Calculated properties

TASK predicts that H_i point defect near the interface of a-La$_{2}$O$_{3}$ on a-SiO$_{2}$ (4.2 Å into the amorphous SiO2 from interface 1, bonded to 1 O at charge +1, bonded to 1 Si at charge -1) (remark: one site in one model; not converged with the cell's size; its depth differs with its charge; the same calculation in HSE06 missed its lab check) has a transition level above valence band of amorphous La2O3 (+1/-1) of 2.63 eV.

HISS predicts that V_O near the a-La$_{2}$O$_{3}$/a-HfO$_{2}$ interface (2.3 Å into the amorphous La2O3 from interface 1, at a site bonded to 4 La) (remark: one site in one model; the glass itself may hold the carrier; the same calculation in HSE06 missed its lab check) has a transition level above valence band of amorphous La2O3 (0/-1) of 4.58 eV.